{"compound": "RhLa5S4", "space_group": "I4/mmm", "method": "r2SCAN+rVV10", "mean Bader atomic volume of lanthanum [Å3]": 22.4, "mean Bader atomic volume of rhodium [Å3]": 30.4, "mean Bader atomic volume of sulfur [Å3]": 28.0}